DFT results

a regular Si-O bond near the interface of SiO2 on the polar faces of 4H-SiC (1.7 Å into the amorphous SiO2 from interface 1, the Si face, (0001), of 4H-SiC against SiO2, total charge 0, reaction: Si-O + H2 → Si-H + H-O) was studied in HSE06 (remark: one path at one site in one model; not checked against measurements), where its ETS − EIS equals 2.98 eV, its reverse reaction barrier equals 1.21 eV and its ΔE_rxn equals 1.77 eV.
Within HSE06, a three-coordinated Si dangling-bond site (all three neighbours O) near the interface of SiO2 on a Si(001) substrate, interface model 2 (2.6 Å into the amorphous SiO2 from interface 1, total charge 0, reaction: Si• + HF → Si-F + H) (remark: one path at one site in one model; the released atom ends up bonded, not free; may include a change elsewhere in the stack; the reactants have a lower arrangement; not checked against measurements) is found to have an ETS − EIS of 0.33 eV.